{"formula": "GaCdNi4Ti2", "sg": "No. 123", "xc": "GGA-PBEsol", "DOS near EF (about ±0.4 eV) [states/eV per atom]": 0.976}
{"formula": "GaAl2Hf", "sg": "No. 22", "xc": "r²SCAN", "DOS near EF (about ±0.4 eV) [states/eV per atom]": 0.307}
{"formula": "Zn11RhLa", "sg": "No. 2", "case": "H_i^{×} defect, periodic cell with 26 atoms", "xc": "GGA-PBEsol", "DOS near EF (about ±0.4 eV) [states/eV per atom]": 0.337}
{"formula": "Ni3TiSi4", "sg": "No. 26", "xc": "vdW-DF-cx", "DOS near EF (about ±0.4 eV) [states/eV per atom]": 0.445}
{"formula": "Sc4ZrCu", "sg": "P4/mmm", "case": "Ni substituting for Cu, 1 in 4", "xc": "r2SCAN+rVV10+SOC", "DOS near EF (about ±0.4 eV) [states/eV per atom]": 1.194}
{"formula": "CuNiCoSi", "sg": "No. 216", "case": "Ni_Co^{×} defect, periodic cell with 32 atoms", "xc": "HSE06", "DOS near EF (about ±0.4 eV) [states/eV per atom]": 0.306, "spin polarization P close to the Fermi level [%]": -14.13, "total spin magnetic moment of the cell [μ_B]": 11.61, "largest atomic spin magnetic moment [μ_B]": 1.782}
{"formula": "AuSrP", "sg": "No. 47", "case": "V_Sr^{×} defect (next to 4 Au and 8 P), periodic cell with 24 atoms", "xc": "r²SCAN", "DOS near EF (about ±0.4 eV) [states/eV per atom]": 0.292}
{"formula": "SnHfSe2Te2", "sg": "No. 164", "xc": "r2SCAN+rVV10", "DOS near EF (about ±0.4 eV) [states/eV per atom]": 0.143}
{"formula": "BiGaSr4", "sg": "No. 15", "xc": "GGA-PBEsol", "DOS near EF (about ±0.4 eV) [states/eV per atom]": 0.739}
{"formula": "MgCuP", "sg": "P63/mmc", "case": "Au substituting for Mg, 1 in 24", "xc": "r²SCAN", "DOS near EF (about ±0.4 eV) [states/eV per atom]": 0.089}
{"formula": "Zr4Te3Se", "sg": "Pm", "xc": "HSE06", "DOS near EF (about ±0.4 eV) [states/eV per atom]": 0.335, "Voigt–Reuss–Hill shear modulus [GPa]": 53.67, "VRH Young's modulus [GPa]": 136.3, "highest phonon frequency at q = 0 for the cell used in the calculation [cm^-1]": 228.9, "Poisson's ratio from the Hill-averaged bulk and shear moduli": 0.270, "polycrystalline longitudinal elastic wave velocity vl [km s⁻¹]": 4.806}
{"formula": "Fe2LaCaO6", "sg": "No. 155", "xc": "BEEF-vdW", "DOS near EF (about ±0.4 eV) [states/eV per atom]": 0.480, "spin polarization P close to the Fermi level [%]": -58.36, "largest atomic spin magnetic moment [μ_B]": 2.881}
{"formula": "MoNi2Si2", "sg": "P4/mbm", "case": "Zn substituting for Si, 1 in 12", "xc": "HSE06", "DOS near EF (about ±0.4 eV) [states/eV per atom]": 0.269}
{"formula": "CuRh2Nb", "sg": "No. 123", "case": "Ni_Cu defect, substituted fraction x = 1/8", "xc": "GGA-PBEsol", "DOS near EF (about ±0.4 eV) [states/eV per atom]": 0.326}
{"formula": "TiNb2As", "sg": "P1", "case": "neutral Nb vacancy (14-fold site), 32-atom cell", "xc": "r2SCAN+SOC", "DOS near EF (about ±0.4 eV) [states/eV per atom]": 0.798}
{"formula": "Ga3Sc10As3", "sg": "No. 189", "xc": "GGA-PBEsol", "DOS near EF (about ±0.4 eV) [states/eV per atom]": 0.757}